crystal & symmetry & case & functional & remark & result \\
\hline
GaCdON & #29 & N$_{O}$ center, chemical potentials set by the host's decomposition products & r2SCAN with HSE06 band edges & - & formation energy with Fermi level at valence band top (charge 0) 1.91 eV; formation energy with Fermi level at valence band top (charge -1) 2.90 eV \\
ordered Hg$_{0.5}$Cd$_{0.5}$S & #33 & Va$_{Cd}$ center, in the growth environment that most promotes this defect & r2SCAN+rVV10 with HSE06 band edges & - & formation energy with Fermi level at valence band top (charge -2) 3.28 eV \\
strontium indium sulfide (SrIn$_2$S$_4$) & #70 & La$_{Sr}$ center, under growth conditions most conducive to the defect, on the 8a site at (0.12, 0.12, 0.12) & r2SCAN+rVV10 with HSE06 band edges & further charges may be stable & formation energy with Fermi level at valence band top (charge +1) -1.83 eV \\
molybdenum nitride (MoN$_2$) & #194 & Si$_{N}$ center, chemical potentials set by the host's decomposition products & r2SCAN with HSE06 band edges & - & formation energy with Fermi level at valence band top (charge +1) 7.28 eV; formation energy with Fermi level at valence band top (charge 0) 7.15 eV; formation energy with Fermi level at valence band top (charge -1) 7.18 eV \\
IrPTe & #61 & Va$_{Te}$ center, in the growth environment that most promotes this defect & r2SCAN with HSE06 band edges & further charges may be stable & formation energy with Fermi level at valence band top (charge +1) 2.16 eV; formation energy with Fermi level at valence band top (charge 0) 3.02 eV; formation energy with Fermi level at valence band top (charge -1) 4.03 eV; formation energy with Fermi level at valence band top (charge -2) 5.56 eV; formation energy with Fermi level at valence band top (charge -3) 7.39 eV; formation energy with Fermi level at valence band top (charge -4) 9.43 eV \\
TiSn3O8 & Immm & Ti on Sn's site, site 2b at 0 0.5 0.5, in the growth that favours it most & r2SCAN with HSE06 band edges & - & formation energy with Fermi level at valence band top (charge 0) 0.00 eV \\
Cu2MgTiS4 & I-42m & Al on Ti's site, in the growth that favours it most & r2SCAN with HSE06 band edges & - & formation energy with Fermi level at valence band top (charge 0) 0.61 eV; formation energy with Fermi level at valence band top (charge -1) 0.77 eV \\
Lu3Ga5O12 & Ia-3d & Mn on Ga's site, site 24d at 0.38 0 0.25, in the growth that favours it most & r2SCAN with HSE06 band edges & - & formation energy with Fermi level at valence band top (charge +4) -3.93 eV; formation energy with Fermi level at valence band top (charge +3) -3.94 eV; formation energy with Fermi level at valence band top (charge +2) -3.58 eV; formation energy with Fermi level at valence band top (charge +1) -1.67 eV; formation energy with Fermi level at valence band top (charge -1) 4.29 eV \\
2H-MoS2 & P63/mmc & Y on Mo's site, in the growth that favours it most & r2SCAN+rVV10 with HSE06 band edges & further charges may be stable & formation energy with Fermi level at valence band top (charge +1) 4.69 eV; formation energy with Fermi level at valence band top (charge 0) 3.98 eV; formation energy with Fermi level at valence band top (charge -1) 4.13 eV \\
roterbärite (PdCuBiSe$_3$) & - & Bi$_{Pd}$ center, in the growth environment that most promotes this defect & r2SCAN with HSE06 band edges & - & formation energy with Fermi level at valence band top (charge -1) 1.98 eV \\
gallium aluminum oxide (GaAlO$_3$) & #33 & Va$_{Ga}$ center, under growth conditions most conducive to the defect, on the 4a site at (0.18, 0.84, 0.19) & r2SCAN with HSE06 band edges & - & formation energy with Fermi level at valence band top (charge +3) 3.56 eV; formation energy with Fermi level at valence band top (charge +1) 4.31 eV; formation energy with Fermi level at valence band top (charge -1) 7.04 eV; formation energy with Fermi level at valence band top (charge -2) 7.89 eV; formation energy with Fermi level at valence band top (charge -3) 11.03 eV \\
Y3ScO6 & Cmc21 & O vacancy, site 8b at 0.16 0.01 0.27, in the growth that favours it most & r2SCAN with HSE06 band edges & - & formation energy with Fermi level at valence band top (charge +2) -7.24 eV; formation energy with Fermi level at valence band top (charge +1) -3.78 eV; formation energy with Fermi level at valence band top (charge 0) 0.52 eV; formation energy with Fermi level at valence band top (charge -1) 5.34 eV; formation energy with Fermi level at valence band top (charge -2) 10.69 eV \\
chalcopyrite AgInS2 & I-42d & Tm on Ag's site, in the growth that favours it most & r2SCAN with HSE06 band edges & further charges may be stable & formation energy with Fermi level at valence band top (charge +2) -0.24 eV; formation energy with Fermi level at valence band top (charge +1) 1.13 eV; formation energy with Fermi level at valence band top (charge 0) 2.58 eV \\
sodium silver fluoride (Na$_4$AgF$_5$) & #71 & Mg$_{Na}$ center, Wyckoff position 4i (0, 0, 0.2), at the chemical potential limit that most favours the defect & r2SCAN with HSE06 band edges & further charges may be stable & formation energy with Fermi level at valence band top (charge +1) 0.09 eV \\
HgCdTe2 & Cm & Cd vacancy, site 2a at 0.75 0 0.25, in the growth that favours it most & r2SCAN+rVV10 with HSE06 band edges & - & formation energy with Fermi level at valence band top (charge +2) 1.61 eV; formation energy with Fermi level at valence band top (charge 0) 1.37 eV; formation energy with Fermi level at valence band top (charge -2) 1.81 eV \\
Zr$_6$SrO$_2$F$_{22}$ & #186 & H$_{i}$ center, in the growth environment that most promotes this defect & r2SCAN with HSE06 band edges & The perfect crystal gains by a distortion that a defect or a carrier set off in another calculation, so it is probably unstable at 0 K, and these numbers are for the undistorted form & formation energy with Fermi level at valence band top (charge +1) -3.69 eV; formation energy with Fermi level at valence band top (charge -1) 6.94 eV \\